Simulation summary

r2SCAN meta-GGA run on Sr₂Pt₄AuSb₃ (P-4m2) finished: avg. Im ε_inter for λ from 800 to 2500 nm = 20
r2SCAN meta-GGA run on TbPtSi (Pnma) finished: avg. Im ε_inter for λ from 800 to 2500 nm = 22